Computed values

| crystal | space group | method | remark | maximum zone-center phonon frequency (no LO-TO splitting) [1/cm] |
|---|---|---|---|---|
| Y2ScInN4 | P2/m | PBEsol | without LO-TO splitting | 573 |